LDA predicts that antifluorite Mg2Sn (Fm-3m) has a DOS near EF (about ±0.4 eV) of 0.128 states/eV per atom.

optB88-vdW gives the orthorhombic LiC(1 0 0) surface (No. 71) (10.9 Å film) a computed energy gap of 3.30 eV.